Calculated properties

monoclinic In4Al2N3P3 in Cm, neutral indium vacancy defect (next to 1 N and 3 P), 36-atom cell, from the pure elements | r2SCAN+SOC (remark: doubtful: it includes the strain energy of another functional's geometry) | formation energy 2.60 eV
tetragonal Y2In3Al3N8 in P-4, neutral antisite indium on the aluminum sublattice (site 1 of 2), 32-atom cell, from the pure elements | LDA (remark: doubtful: it includes the strain energy of another functional's geometry) | formation energy 3.02 eV
tetragonal Sr2Pt3PdSi4 in P-4m2, neutral antisite strontium on the platinum sublattice (4-fold site), 30-atom cell, from the pure elements | SOGGA (remark: doubtful: it includes the strain energy of another functional's geometry) | formation energy 2.78 eV
In3AlAs3Sb in Pm, neutral As-on-Al antisite, 32-atom cell, from the pure elements | optB88-vdW (remark: doubtful: it includes the strain energy of another functional's geometry) | formation energy 2.04 eV
tetragonal La2Pt4AuSn3 in P-4m2, neutral platinum vacancy defect (site 1 of 3), 30-atom cell, from the pure elements | SevenNet-0 (machine-learned potential) (remark: doubtful: it relaxed to a cell whose proportions differ from the given one's by over 8%) | formation energy 0.63 eV
orthorhombic Sr4PtPd5P6 in Immm, neutral native strontium interstitial, 32-atom cell, from the pure elements | optB88-vdW (remark: doubtful: it includes the strain energy of another functional's geometry) | formation energy 3.40 eV
Sn2Si5CGe6 in P1, neutral Si interstitial, 28-atom cell, from the pure elements | N12 (remark: doubtful: it includes the strain energy of another functional's geometry) | formation energy 0.08 eV
monoclinic Hf4TaNb3N8 in Pm, neutral hafnium vacancy defect (site 2 of 4), 32-atom cell, from the pure elements | MACE-MPA-0 (machine-learned potential) | formation energy 3.02 eV
orthorhombic Ag14GaSn in Amm2, neutral silver vacancy defect (site 7 of 7), 32-atom cell, from the pure elements | r²SCAN | formation energy 0.67 eV
orthorhombic Si2GeSn in Pmm2, neutral silicon vacancy defect (next to 2 Ge and 2 Si), under +1.5% of biaxial strain in the (001) plane ({001} on the underlying tetragonal axes), 32-atom cell, from the pure elements | MACE-MPA-0 (machine-learned potential) | formation energy 1.78 eV
Hf8CN5 in Cm, neutral Hf vacancy (site 6 of 8), 28-atom cell, from the pure elements | SevenNet-0 (machine-learned potential) | formation energy 2.70 eV
rhombohedral Sr2Pd3Ge in R-3m, neutral palladium vacancy defect, 24-atom cell, from the pure elements | r²SCAN | formation energy 1.56 eV